first intermediate in the aqueous cleavage of the Si-O bond of SiF3-OSO2OH (a cluster model of SiO2 in sulfuric acid) by HF2⁻, 3 further explicit waters, etchant at 1 mol/L, associative path; at this point: adduct
functional: B3LYP-D4/C-PCM
internuclear distance of the scissile Si–O bond to the leaving group: 1.689 Å

the aqueous equilibrium [Ga(C2H7NO)(H2O)4]³⁺ ⇌ [Ga(C2H7NO)(OH)(H2O)3]²⁺ + H⁺, ligand, in any protonation state: ethanolamine
functional: ωB97M-V/SMD//B3LYP-D4 with 12 explicit outer waters
remark: this method missed its lab check; the method's mean absolute error on like measurements is 1.6 log units
pK_a at 25 °C: 3.1
standard reaction Gibbs energy at 25 °C: 17.5 kJ/mol